Calculated properties

We ran PBE on v_C^{0} (4-fold site) in WSiC2 [R3m] (28-atom cell) and found that its mean density of states in a window of roughly ±0.4 eV centred on EF is 0.397 states/eV per atom. We ran PBEsol on a neutral Sn vacancy (next to 4 Ge) in SnGe [P-3m1] (32-atom cell) and found that its mean density of states in a window of roughly ±0.4 eV centred on EF is 0.235 states/eV per atom. When As_Sn (next to 1 Si and 3 Sn) in SnSi2 [C2/m] (25% As) is calculated with LDA, the mean density of states in a window of roughly ±0.4 eV centred on EF is 0.263 states/eV per atom. When In3GaSe6 [R3] is calculated with PBE (remark: doubtful), the mean density of states in a window of roughly ±0.4 eV centred on EF is 0.052 states/eV per atom. When Si substituting for Al (site 2 of 4) in Al4HfZrC5 [Cm] (1 in 12) is calculated with PBE, the mean density of states in a window of roughly ±0.4 eV centred on EF is 0.092 states/eV per atom. When Sb_S (next to 5 S, 2 W and 2 Zr) in ZrWS4 [Pc] (12.5% Sb) is calculated with PBE, the mean density of states in a window of roughly ±0.4 eV centred on EF is 0.515 states/eV per atom. We ran PBEsol on Ti_Co^{0} (6-fold site) in Ti4Co7Ge6 [Im-3m] (34-atom cell) and found that its mean density of states in a window of roughly ±0.4 eV centred on EF is 0.632 states/eV per atom. We ran optB88-vdW on HfTi3AuZn [Cm] and found that its mean density of states in a window of roughly ±0.4 eV centred on EF is 0.764 states/eV per atom. We ran PBEsol on Ga6N3P2As [P3m1] and found that its mean density of states in a window of roughly ±0.4 eV centred on EF is 0.082 states/eV per atom. We ran PBEsol on Bi_Se in a sheet of SnPtS2Se2 (25% Bi) (remark: doubtful) and found that its mean density of states in a window of roughly ±0.4 eV centred on EF is 0.271 states/eV per atom. When Sb_As in CeMg2Si2-type BaPd2As2 (12.5% Sb) is calculated with PBEsol, the mean density of states in a window of roughly ±0.4 eV centred on EF is 0.517 states/eV per atom. When a neutral Si vacancy (site 2 of 5) in SiSn [Cm] (30-atom cell) is calculated with PBEsol, the mean density of states in a window of roughly ±0.4 eV centred on EF is 0.228 states/eV per atom. When Ga_Zn in PdZnAl4 [I422] (1 in 4) is calculated with LDA, the mean density of states in a window of roughly ±0.4 eV centred on EF is 0.331 states/eV per atom. When Co substituting for Cu (site 1 of 3) in AgCu5Sn2 [Amm2] (1 in 20) is calculated with PBEsol, the mean density of states in a window of roughly ±0.4 eV centred on EF is 0.327 states/eV per atom. When W_Hf (3-fold site) in Hf8C5 [R-3m] (1 in 16) is calculated with PBE, the mean density of states in a window of roughly ±0.4 eV centred on EF is 0.360 states/eV per atom. When C15 ZrV2 [Fd-3m] is calculated with LDA, the mean density of states in a window of roughly ±0.4 eV centred on EF is 1.802 states/eV per atom. When Bi substituting for Si (next to 3 Ge, 3 Mo, 2 Si and 2 W) in WMo3Ge4Si4 [P4mm] (1 in 8) is calculated with revTPSS, the mean density of states in a window of roughly ±0.4 eV centred on EF is 0.232 states/eV per atom. We ran PBE+D3 on Li2Ag2Sn2SbAs3 [Fmm2] and found that its mean density of states in a window of roughly ±0.4 eV centred on EF is 0.185 states/eV per atom and its mixing energy relative to LiAgSnSb2 and LiAgSnAs2 in the P-4m2 structure is 4.315 meV atom⁻¹. We ran PBEsol on Ga substituting for Cd in SnCdSe2 [P4/mmm] (1 in 8) and found that its mean density of states in a window of roughly ±0.4 eV centred on EF is 0.200 states/eV per atom. When Au_Ag (site 1 of 2) in Ag3Cu3Sn2 [Pmm2] (16.7% Au) is calculated with PBE, the mean density of states in a window of roughly ±0.4 eV centred on EF is 0.276 states/eV per atom. We ran SCAN on In_Sb in A15 Ti3Sb (1 in 8) and found that its mean density of states in a window of roughly ±0.4 eV centred on EF is 1.358 states/eV per atom. When Sn_i^{0} in SnGe3 [P63mc] (32-atom cell) is calculated with revPBE, the mean density of states in a window of roughly ±0.4 eV centred on EF is 0.202 states/eV per atom. When Al_Cu^{0} in RuCu2Al6 [P-3m1] (36-atom cell) is calculated with PBEsol, the mean density of states in a window of roughly ±0.4 eV centred on EF is 0.349 states/eV per atom. We ran LAK on Si_C^{0} in CSi5 [P-6m2] (36-atom cell) and found that its mean density of states in a window of roughly ±0.4 eV centred on EF is 0.049 states/eV per atom. When Cl_S (site 4 of 5) in Ti2Sn2S5Te3 [Pm] (10% Cl) is calculated with LDA, the mean density of states in a window of roughly ±0.4 eV centred on EF is 0.369 states/eV per atom. We ran PBEsol on v_Ti^{0} (site 1 of 2) in TiWTaC3 [Pm] (24-atom cell) and found that its mean density of states in a window of roughly ±0.4 eV centred on EF is 0.294 states/eV per atom. When Sb substituting for Ge in Sn2GeSi [R3m] (14.3% Sb) is calculated with LDA, the mean density of states in a window of roughly ±0.4 eV centred on EF is 0.236 states/eV per atom. When a (11-20)-oriented hexagonal PtPb surface (8.6 Å film) is calculated with PBEsol, the mean density of states in a window of roughly ±0.4 eV centred on EF is 0.488 states/eV per atom. We ran optB88-vdW on v_Nb^{0} in Hf2NbCN2 [P3m1] (24-atom cell) and found that its mean density of states in a window of roughly ±0.4 eV centred on EF is 0.185 states/eV per atom. We ran LDA on LiGaGe [F-43m] and found that its mean density of states in a window of roughly ±0.4 eV centred on EF is 0.067 states/eV per atom. When Ge7C [P-43m] is calculated with TPSS, the mean density of states in a window of roughly ±0.4 eV centred on EF is 0.130 states/eV per atom. When Zn_Si in Zr2Si [I4/mcm] (1 in 8) is calculated with PBEsol, the mean density of states in a window of roughly ±0.4 eV centred on EF is 0.678 states/eV per atom.